compound, space group, system, functional, remark, substitution energy E_sub [eV]
molybdenum mononitride (MoN), P6_3/mmc, "S_{N}, 1-in-16 replacement", PW91, doubtful: it includes the strain energy of another functional's geometry, 1.93